| formula | symmetry | system | functional | remark | isotropic part of the ¹³⁹La hyperfine tensor [MHz] | b(¹³⁹La) (A∥ = a_iso + 2b) [MHz] |
|---|---|---|---|---|---|---|
| hexagonal La2O3 | P-3m1 | Zn on La's site, charge +1, spin 1, about Cs symmetry, nucleus: La with 7 O at 2.34 to 2.80 Å, 2.76 Å from the atom with the most spin, mean of 2 alike | PBEsol on HSE06 geometries | a lower, rearranged state exists; the isotropic part lacks core polarization | -8.53 | 1.27 |
| hafnon (hafnium silicate) | - | lanthanum substitutional on hafnium, charge 0, spin 1/2, about C1 symmetry, nucleus: La with 8 O at 2.30 to 2.48 Å, part of the defect, 4.85 Å from the atom with the most spin | DD-PBE0 on HSE06 geometries | the defect's images may have set the spin's place; the isotropic part lacks core polarization | 12.4 | 7.47 |